Computed values

DD-PBE0 on HSE06 geometries predicts that a Ti dopant on an Al site paired with a Zr dopant on an Al site (Ti_Al–Zr_Al) in AlN (charge 0, spin 1, about Cs symmetry, nucleus: Al with 4 N at 1.86 to 1.89 Å, 5.46 Å from the atom with the most spin, mean of 2 alike) (remark: the ground state is unsure) has an aluminum-27 nuclear quadrupole coupling eQV_zz/h of -2.07 MHz and a net spin within the atom's Voronoi cell of 0.004 electrons.

DD-PBE0 on HSE06 geometries gives a C dopant on an O site paired with a C dopant on an O site (C_O–C_O) in alpha-Al2O3 (charge 0, spin 1, about C1 symmetry, nucleus: Al with 5 O at 1.86 to 2.01 Å and 1 C at 1.98 Å, 1.98 Å from the atom with the most spin, mean of 2 alike) an aluminum-27 nuclear quadrupole coupling eQV_zz/h of -7.55 MHz and a net spin within the atom's Voronoi cell of 0.067 electrons.